DFT results

According to r2SCANh, SrHgO2 [R-3m] has a formation energy per atom of -1.84 eV atom⁻¹.

According to r2SCAN+rVV10, Mg3PCl3 [Pm-3m] has a net spin moment of 0.00 Bohr magnetons per atom.

At the r2SCAN level, CaB₂C₆ [Fmm2] shows a formation energy per atom of -0.21 eV atom⁻¹.

According to PBE, Li₂PdBi [F4̄3m] has a mass per unit volume of 7.69 g/cm3, an atomization energy per atom of 2.89 eV atom⁻¹ and a Fermi-level density of states of 0.33 per eV per atom.

At the PBE level, TaNb₂Bi₃ [Cmme] shows an average volume per atom of 25.5 Å³ per atom.

At the r2SCAN level, half-Heusler TiCoAs [F-43m] shows a formation energy per atom of -0.86 eV atom⁻¹.

At the r2SCAN level, CsBiIn2O6 [P63/m] shows an incompressibility of 48 GPa.

According to r2SCAN+U, Ni2(PO4)F [I41/amd] has a maximal altermagnetic spin-splitting energy of 0.37 eV and an energy by which the lowest altermagnetic ordering is favored over its best non-AM competitor of 2.9 meV per magnetic atom.

According to PBE, BaMnCrF₇ [Imma] has a mass per unit volume of 3.60 g/cm3, an atomization energy per atom of 4.71 eV atom⁻¹ and a Fermi-level density of states of 0.10 per eV per atom.

At the HSE06 level, Mg3(SO4)2(OH)2 [C2/m] shows a calculated Eg of 7.75 eV.

According to PBE, barium zinc fluoride (BaZnF₄) [Cmc2₁] has a net spin moment of 0.00 Bohr magnetons per atom.

At the r2SCAN level, Rb₃TaS₄ [I4̄3m] shows an optical dielectric constant calculated with r2SCAN of 3.37.

At the r2SCAN level, calcium titanate (CaTiO₃) [P6₃/mmc] shows a net spin moment of 0.00 Bohr magnetons per atom.

According to r2SCAN, Fe(OH)Cl₂·H₂O [P1] has a formation energy per atom of -1.11 eV atom⁻¹.

According to r2SCAN, LiMnSe2 [I-42d] has a mass per unit volume of 3.83 g/cm3, an atomization energy per atom of 3.37 eV atom⁻¹ and a Fermi-level density of states of 0.366 per eV per atom.

At the r2SCAN level, EuNiAl₄Si₂ [P4/mmm] shows an incompressibility of 96 GPa.